HSE06 hybrid DFT predicts that SnBePAs [Cc] has a V/N of 20.9 Å^3/atom. HSE06 hybrid DFT predicts that Pt₅SiAs [P4/mmm] has a V/N of 15.4 Å^3/atom. r2SCAN meta-GGA predicts that ordered Mg₀.₅Zn₀.₅S [P4̄m2] has a V/N of 21.0 Å^3/atom. DFT (PBEsol) gives ordered LaPtSb₀.₅P₀.₅ [P3m1] a C33 of 110.1 GPa, a C44 of 40.58 GPa, a directionally averaged bare plasma frequency of 2.139 eV, a Drude ħω_p (ab-plane component) of 2.516 eV, a c-axis unscreened plasma energy of 1.035 eV and a ρ × λ (directional average) of 39.98 10⁻¹⁶ Ω m². SCAN+rVV10 predicts that TlAuI₂ (thallium gold iodide) [C2/m] (-1% uniaxial strain parallel to [001]) has a V/N of 40.3 Å^3/atom. PET-OMat-S (machine-learned potential) gives AlPbO₃ (aluminum lead oxide) [P3̄1m] (+0.5% uniaxial strain parallel to [112̄0]) a strain energy per atom of 0.185 meV atom⁻¹ and a uniaxial normal stress (compression negative) of 0.777 GPa. DFT-LDA gives CoPdNi2 [P4/mmm] a V/N of 11.2 Å^3/atom. HSE06 hybrid DFT predicts that GaIn₂P₂As [I4̄m2] has a computed electronic band gap of 1.23 eV. DSH gives CuCdAlS₃ (copper cadmium aluminum sulfide) [Cm] (biaxial ε_∥ = -2%, (001) plane) a computed electronic band gap of 2.64 eV. HSE06 hybrid DFT predicts that PtSrAs₂O₈ [C2/m] (using the BaPtAs₂O₈ cell parameters) has a computed direct band gap of 3.401 eV. HSE06 hybrid DFT predicts that Al₃PAsSb [C222₁] (1.5 GPa) has a computed direct band gap of 1.815 eV. HSE12s gives B₃N₂As [I4̄m2] (5 GPa) a computed electronic band gap of 1.62 eV.